amorphous InGaZnO4 (cooled at 270 K/ps), O atom (bonded to 1 In and 2 Ga; 3.51 Å from the defect) at an O vacancy holding one H (charge -1; as H on metal; the missing O was bonded to 1 In, 1 Ga and 1 Zn; nearest metals Zn at 1.5 Å, Ga at 2.0 Å, In at 2.8 Å, In at 3.2 Å and Ga at 3.3 Å) / DFT-r2SCAN (remark: such values missed their lab check; a learned potential made the glass; it may ionize in a larger cell; metals trap two of the electrons, and in HSE06 such forms are almost never as stable as charge +1) / NQCC C_Q for ¹⁷O: 5.28 MHz / η (EFG): 0.30